First-principles data

| Compound | Case | Theory | C-In distance at the transition state (a bond that the reaction forms) [Å] | Ga-P distance at the transition state (a bond that the reaction forms) [Å] | Ga-C distance at the transition state (a bond that the reaction breaks) [Å] | Lower bound on the transition state's imaginary frequency [cm-1] |
|---|---|---|---|---|---|---|
| otherwise clean (110)-oriented InP surface | reaction Ga(CH3)2* → GaCH3* + CH3* (decomposition of an adsorbed fragment; the group's CH3 moves to a surface In atom that is bonded to its site, and its Ga atom bonds to a surface P atom that is two bonds from its site) at two bonded surface atoms (In-CH3 and P-Ga(CH3)2), cell cross-section 1.47 nm² parallel to the surface | r2SCAN+rVV10 | 2.33 | 2.48 | 2.45 | 140 |